Simulation summary

Cu3TeI (space group P2_13) | HSE | theoretical bandgap 1.46 eV
TaTl3S4 (space group I-43m) | r²SCAN+rVV10 | ρ_calc 6.84 g/cm³ | atomization energy per atom 4.25 eV/atom
rock-salt ZrN | GGA-PBE | heat of formation -1.73 eV/atom; vs measured: formation enthalpy = -87 kcal/mol (298 K)
KSb4O6I (space group P6/mmm) | r²SCAN+rVV10 | atomic volume 22.2 Å^3/atom
Al4GeAs2I2 (space group C2221), (010) surface | HSE06, with the vacuum from r²SCAN+rVV10 | HSE06-calculated ionization energy (IE) 4.97 eV | EA (HSE06) 2.93 eV
Ca2Ag3TaO6 (space group C2/m) | HSE | theoretical minimum vertical gap between the valence and conduction bands 3.26 eV
Zn2MgN2 (space group Pmma) | r²SCAN | atomic volume 11.8 Å^3/atom
CsKMg(CO3)2 (space group R-3m) | HSE06+D3 | atomic volume 13.4 Å^3/atom
Si: silicon with 1 Au, 2 C and 2 H added, and 2 Si removed, structure 7e9f29 | PBEsol | energy relative to the initial configuration -1.97 eV
ZnBaO2 (space group P3_121) | the study of doping limits (r²SCAN, against HSE06's band edges) | p-type Fermi level limit above Ev 0.41 eV | n-type dopability limit below the conduction-band minimum (CBM) 0.37 eV
SiO2: α-quartz with 1 N and 3 H added, in charge state +1, structure 4e62ba | PBEsol | energy relative to the initial configuration -1.23 eV
TiNF(0001) (space group R-3m) | r²SCAN+D4 | surface energy per unit area 0.21 J/m²